1. Ru3CoNi2 (space group Pmmm), on the lattice of Fe3CoNi2: PBEsol density of electronic states g(E) within roughly 0.2 eV on either side of the Fermi level 1.251 states/eV per atom, spin polarisation near the Fermi level -5.13 %, largest atomic spin magnetic moment 0.675 Bohr magnetons
2. In3Al2N2As3 (space group R3m): TM density of electronic states g(E) within roughly 0.2 eV on either side of the Fermi level 0.071 states/eV per atom
3. L12 Ag3In, +1% uniaxial strain along [111], other dimensions held: PBEsol density of electronic states g(E) within roughly 0.2 eV on either side of the Fermi level 0.298 states/eV per atom, average Fermi velocity 12.13 10⁵ m/s
4. HfSi (space group Cmcm), on the lattice of TiSi: r²SCAN+SOC density of electronic states g(E) within roughly 0.2 eV on either side of the Fermi level 0.208 states/eV per atom, average Fermi velocity 5.909 10⁵ m/s
5. Mo3N (space group R-3c), on the lattice of Ti3N: r²SCAN+SOC density of electronic states g(E) within roughly 0.2 eV on either side of the Fermi level 0.699 states/eV per atom
6. TiTa2CN2 (space group P3m1), on the lattice of TiW2CN2: mBEEF density of electronic states g(E) within roughly 0.2 eV on either side of the Fermi level 0.408 states/eV per atom, spin polarisation near the Fermi level 22.34 %, largest atomic spin magnetic moment 0.498 Bohr magnetons
7. Ir3Pb2Al (space group P4/mmm): PBEsol density of electronic states g(E) within roughly 0.2 eV on either side of the Fermi level 0.450 states/eV per atom
8. Nb2CuC (space group R-3m), on the lattice of Nb2AuC: PBEsol density of electronic states g(E) within roughly 0.2 eV on either side of the Fermi level 0.592 states/eV per atom, average Fermi velocity 3.919 10⁵ m/s
9. MnCrB2 (space group Amm2), on the lattice of WCrB2: HSE06 density of electronic states g(E) within roughly 0.2 eV on either side of the Fermi level 0.203 states/eV per atom, largest atomic spin magnetic moment 3.606 Bohr magnetons
10. Hf2V3Pt (space group R-3m), -1.5% uniaxial strain along [0001]: HSEsol+SOC density of electronic states g(E) within roughly 0.2 eV on either side of the Fermi level 0.637 states/eV per atom, E_strained − E_unstrained 3.061 meV per atom, uniaxial stress (+ tensile, − compressive) -3.987 GPa
11. Ti2Zr2GeSi (space group P4mm): HSE06 (remark: doubtful: the average over energy may be far from the value at the Fermi level itself, and can even change the other way) density of electronic states g(E) within roughly 0.2 eV on either side of the Fermi level 0.612 states/eV per atom
12. CoNiAl5 (space group Cm): SCAN density of electronic states g(E) within roughly 0.2 eV on either side of the Fermi level 0.459 states/eV per atom